r2SCAN gives Au2Si2Y in I4/mmm a superconducting gap Δ of 0.025 meV, a London penetration length of 46 nm, a ξ of 5100 nm, an electronic specific heat coefficient γ including electron-phonon enhancement of 4.0 mJ/(K² mol of formula units), a total DOS at the Fermi level (both spins) of 0.25 per eV per atom and a Drude plasma energy of 5.0 eV.
HSE06 gives orthorhombic CoO3Y an ε_∞ of 5.61, an index of refraction of 2.37, an optical anisotropy Δn of 0.049, a sub-gap reflectivity R of 0.165 and an electronic dipole polarizability of 7.41 Å³ per formula unit.
r2SCAN gives AgS3Ta in Cmcm a percent expansion of the a axis for 1% volume expansion of 0.31, a percent change in lattice parameter b per 1% change in volume of 0.57 and a Δc/c (%) per 1% ΔV/V of 0.12.
r2SCAN predicts that BaF5OV in Pbcm (remark: without LO-TO splitting) has a highest optical phonon frequency at Γ of 1067 1/cm.